Task: estimate the PET-OMAD-S (machine-learned potential) result for B1 scandium(III) nitride(110) (4.7 Å film).
Answer: surface energy 3.21 J/m2

Task: estimate the DFT-PBEsol result for AlTlPAs(11-20) (P3m1) (6.2 Å film).
Answer: surface energy 0.52 J/m2